With PBEsol on HSE06 geometries, we obtain for a substitutional Zr impurity at the Al site next to a substitutional Zr impurity at the Al site in AlN (charge -1, spin 1/2, about Cs symmetry, nucleus: Al with 4 N at 1.87 to 1.89 Å, 2.82 Å from the atom with the most spin, mean of 2 alike) (remark: the isotropic part lacks core polarization) a ²⁷Al isotropic hyperfine coupling constant of 5.33 MHz and a ²⁷Al dipolar hyperfine coupling b (A_∥ = a_iso + 2b) of 1.90 MHz.